r2SCANh gives ZnTa2O6 [Pbcn] an optical dielectric constant of 4.76, a lowest zone-centre optical mode frequency of 34 1/cm and a frequency of the highest optical mode at the Γ point (LO–TO splitting included) of 905 1/cm.
HSE06 hybrid DFT predicts that Sr3SiO5 [P4/ncc] has a computed smallest direct band-gap energy E_g,dir of 5.59 eV and a computed band gap including spin-orbit coupling of 5.56 eV.
r2SCAN meta-GGA gives tetragonal ScYH2O2 [I-42d] (temperature: 300) a max. principal κ_L (300 K, BTE, r2SCAN) of 12.38 W m⁻¹ K⁻¹, a r2SCAN-BTE orientationally averaged lattice thermal conductivity at room temperature in the isotopically pure limit of 11.67 W m⁻¹ K⁻¹, a four-phonon scattering fraction for heat-carrying modes at room temperature from the Boltzmann transport equation with r2SCAN of 3.9 %, a MFP below which phonons contribute 50% of κ_lat at room temperature (r²SCAN, BTE) of 60.8 nm, a lattice thermal conductivity along the a axis at room temperature from the Boltzmann transport equation with r2SCAN of 11.31 W m⁻¹ K⁻¹ and a b-axis lattice thermal conductivity at room temperature from the Boltzmann transport equation with r2SCAN of 11.31 W m⁻¹ K⁻¹.
r2SCAN+U gives monoclinic WTiLaCaO6 [Pc] a mean atomic volume of 12.3 Å^3/atom.
r2SCAN meta-GGA gives hexagonal lithium borocarbide [P6_3/mmc] (temperature: 300) a κ_L,c(300 K) from DFT (r2SCAN) + phonon BTE of 27.02 W m⁻¹ K⁻¹ and a r2SCAN isotope effect P = (κ_pure − κ_nat)/κ_nat on the lattice thermal conductivity at room temperature of 13.6 %.
G0W0 from r2SCAN predicts that Sn4Sb [P-3m1] has a hot-electron inelastic mean free path at 5 eV calculated with G0W0 of 2.2 nm.
r2SCAN meta-GGA gives the (01-12) surface of IrAlSi6 [R-3m] a surface energy per unit area of 1.35 J m-2.
optB86b-vdW gives rhombohedral potassium platinum tin sulfide (K2Pt3SnS6) [R-3m] a magnetization M of 0.00 μ_B/atom.
r2SCAN meta-GGA gives tetragonal Ta-Pd-Pt compound TaPd2Pt [I4/mmm] a mean atomic volume of 15.3 Å^3/atom.
r2SCAN+rVV10 predicts that trigonal sodium sulfite(0001) surface [P-3] (remark: may be polar) has a surface energy per unit area of 0.91 J m-2.
rev-vdW-DF2 gives trigonal MoWSe3S [P3m1] a mean atomic volume of 19.9 Å^3/atom.
a learned potential, Reuss's bound at 300 K, on a structure that the potential relaxed and DFT didn't predicts that monoclinic GaIn5Ni3Li6O15 [C2/c] has a Reuss bulk modulus at room temperature from a machine-learning interatomic potential of 127.1 GPa.
r2SCAN+rVV10 predicts that tetragonal mercury cadmium telluride (HgCdTe2) [I-42d] (temperature: 300) has a max. principal κ_L (300 K, BTE, r2SCAN) of 0.64 W m⁻¹ K⁻¹, a r2SCAN-BTE orientationally averaged lattice thermal conductivity at room temperature in the isotopically pure limit of 0.64 W m⁻¹ K⁻¹, a four-phonon scattering fraction for heat-carrying modes at room temperature from the Boltzmann transport equation with r2SCAN of 42.0 %, a MFP below which phonons contribute 50% of κ_lat at room temperature (r²SCAN, BTE) of 9.3 nm, a lattice thermal conductivity along the a axis at room temperature from the Boltzmann transport equation with r2SCAN of 0.63 W m⁻¹ K⁻¹ and a b-axis lattice thermal conductivity at room temperature from the Boltzmann transport equation with r2SCAN of 0.63 W m⁻¹ K⁻¹.
r2SCAN meta-GGA predicts that Rb2Tl2PbO6 [C2/m] has a mean atomic volume of 18.1 Å^3/atom.
r2SCAN with independent particles and HSE06's gap, at 589 nm predicts that tetragonal silver magnesium oxide (Ag2MgO4) [I4_1/a] has a birefringence Δn at 589 nm for a photon energy below the direct gap of 0.368 and a refractive index at 589 nm (for photon energies below the direct gap) of 3.18.
r2SCAN meta-GGA gives orthorhombic BeSiP2(101) surface [C222] a surface energy per unit area of 1.21 J m-2.